## an N dangling bond (backed by three Ga) near the interface of Si3N4 on GaN(1-100), 1.0 Å into the GaN from interface 2, total charge 0, reaction: N• + H2 → N-H + H
HISS results
remark: one path at one site in one model; not checked against measurements
FS energy referenced to the separated reactants, neutral dangling bond and gas-phase H2: -0.09 eV
reaction energy for infinitely separated reactants and products: -0.22 eV